Computed values

cubic InP in #216, Zn interstitial defect (Zn_{i}) / r2SCAN+rVV10 with HSE06 band edges (remark: a lower state may be missing; a further charge may be stable) / q_max (stable charge states): 2 e / lower limit of the stable charge states: 1 e
zinc-blende GaP in F-43m, interstitial Ti / HSE (remark: a lower state may be missing; a charge may not be stable; this method missed its lab check) / q_max (stable charge states): 3 e
alpha-Sb2Te3, Mo interstitial defect (Mo_{i}) / r2SCAN+rVV10 with HSE06 band edges (remark: a lower state may be missing; a further charge may be stable; a charge may not be stable; this method missed its lab check) / q_max (stable charge states): 2 e / lower limit of the stable charge states: 0.00 e
zinc-blende AlP in F-43m, Mo on Al's site / r2SCAN with HSE06 band edges / q_max (stable charge states): 1 e